Compound; Case; Method; Remark; Result
clean silicon (001) surface with a 2×1 reconstruction; reaction GeH3CH3(g) → GeH2CH3* + H* (dissociative adsorption) at neighbouring atoms of two dimers in one row (bare Si and bare Si), lateral cell area of 2.36 nm²; RPBE//r2SCAN+rVV10; r2SCAN+rVV10 missed its lab check on barriers; "Ea (relative to the adsorbed state) 0.48 eV; energy of the transition state above the separated reactants 0.39 eV"
amorphous SiO2 surface bearing 4.1 OH groups per nm²; reaction O-H* + SiMe3(OMe) → O-SiMe3* + MeOH (SiMe3(OMe) = methoxytrimethylsilane), slab cell with a surface area of 1.45 nm²; rev-vdW-DF2//r2SCAN+rVV10; "r2SCAN+rVV10 missed its lab check on barriers; one patch of a glass that a learned potential made; the slab has a lower form"; "activation energy Ea referenced to the adsorbed state 1.41 eV; saddle-point energy relative to the isolated reactants 0.43 eV"
Si0.5Ge0.5(100)-(2×1), with one H on each dimer atom; reaction Ge-H* + Ge2H6 → Ge-GeH2(GeH3)* + H2, 1.22 nm² cell; optB88-vdW//r2SCAN+rVV10; "r2SCAN+rVV10 missed its lab check on barriers; a lower path may exist; one random arrangement of the alloy"; "activation energy Ea referenced to the adsorbed state 1.76 eV; saddle-point energy relative to the isolated reactants 1.30 eV"
clean Si0.75Ge0.25(001)-2×1; reaction SiH4(g) → SiH3* + H* (dissociative adsorption) at the two atoms of one dimer (bare Si and bare Si), 2.41 nm² cell; rev-vdW-DF2//r2SCAN+rVV10; "r2SCAN+rVV10 missed its lab check on barriers; one random arrangement of the alloy"; "Ea (relative to the adsorbed state) 0.35 eV; energy of the transition state above the separated reactants -0.01 eV; energy barrier of the reverse step 1.97 eV; max(Ej − Ei) over all states i and later states j of the reaction path 0.35 eV"
amorphous Si3N4 with 4.3 NH2 and 4.3 NH per nm²; "reaction RuO4 → RuO4* (in which the surface's Si-N bond parts) at a full inhibitor layer of butylamine (bound by BuNH2 → C4H11N*; 1.7 per nm²), less one molecule per cell,, 1.16 nm² cell"; r2SCAN+rVV10; "not checked against measurements; a lower path may exist; from a constrained structure, not a true saddle; its edge-sharing tetrahedra may be unusually reactive; one patch of a glass that a learned potential made; the adsorbed precursor is ionized, so this holds only at about one per cell; the slab has a lower form"; activation energy Ea referenced to the adsorbed state 2.49 eV
Cl-terminated Ge(001)-(2×1) except at the reaction site; "reaction SiCl2(g) → SiCl2* (addition to dangling bonds; the Si atom bridges the two sites) at the two atoms of one dimer (bare Ge and bare Ge), lateral cell area of 2.56 nm²"; r2SCAN+rVV10; "this method missed its lab check on barriers; no saddle was found"; E_act, measured from the start of the reaction coordinate 0.00 eV
β-ZrF4(100); ligand transfer F* + SiCl4 → Cl* + SiFCl3, which hands Cl to a top Zr atom (originally bonded to 6 F), 1.54 nm² cell; ωB97M-V//r2SCAN+rVV10; r2SCAN+rVV10 missed its lab check on barriers; "activation energy Ea, referenced to the adsorbed state 0.86 eV; ΔETS (relative to the separated reactants) 0.29 eV; transition-state energy relative to the adsorbed products 1.00 eV; max_(i<j) (Ej − Ei) along the reaction path, including desorption 0.86 eV"
clean Si(001)-2x1 with its in-plane lattice constant changed by −1.5%; "reaction P (second layer) + Si (top layer) → P (top layer) + Si (second layer) (direct exchange between the top two layers; the two bonded atoms swap places directly, with no adatom or vacancy to help), lateral cell area of 2.29 nm²"; HSE06-D3(BJ)//r2SCAN+rVV10; "not checked against measurements; a higher saddle may lie on the way; its electronic state is in doubt"; "activation energy Ea 1.45 eV; energy barrier of the reverse step 2.17 eV; max(Ej − Ei) over all states i and later states j of the reaction path 1.45 eV"
amorphous Al2O3 surface bearing 7.2 OH groups per nm²; "reaction triazole* → triazole at a full inhibitor layer of 1,2,4-triazole (bound by triazole + OH* → C2H2N3* + H2O; 2.7 per nm²), slab cell with a surface area of 1.11 nm²"; rev-vdW-DF2//r2SCAN+rVV10; "r2SCAN+rVV10 missed its lab check on layers' densities and losses; one patch of a glass that a learned potential made; the saddle may be that of another motion; the slab has a lower form"; reaction barrier 0.88 eV
Mo(110) surface covered by half a monolayer of oxygen on triply coordinated sites in a (2×1) pattern; "reaction SiMe3(NMe2) → C5H14NSi* + H* (by C-H scission, on the surface's metal atoms; SiMe3(NMe2) = (dimethylamino)trimethylsilane), slab cell with a surface area of 1.12 nm²"; rev-vdW-DF2//r2SCAN+rVV10; r2SCAN+rVV10 missed its lab check on barriers; "activation energy Ea referenced to the adsorbed state 0.33 eV; saddle-point energy relative to the isolated reactants -0.40 eV"